Computed values

Calculations on an indium-on-phosphorus antisite (In_P) in indium monophosphide (charge -1, spin 1/2, about Cs symmetry, nucleus: In with 3 P at 2.56 to 2.61 Å and 1 In at 2.65 Å, 2.65 Å from the atom with the most spin, mean of 2 alike) with DD-PBE0 on HSE06 geometries (remark: the isotropic part lacks core polarization) yield an isotropic ¹¹⁵In hyperfine coupling a of 135 MHz and an axial ¹¹⁵In hyperfine coupling b (A∥ = a + 2b) of 17.5 MHz.